r2SCAN gives tetragonal FeNiBe2 (P4/mmm) a mass per unit volume of 6.05 g cm⁻³, an energy above the convex hull of competing phases of 42 meV per atom, an E_coh of 4.51 eV/atom and a D(E_F) of 0.36 per eV per atom.
r²SCAN+rVV10 predicts that CsGe2Br5 (P1) has a mass per unit volume of 4.15 g cm⁻³, an energy above the convex hull of competing phases of 13 meV per atom and an E_coh of 3.00 eV/atom.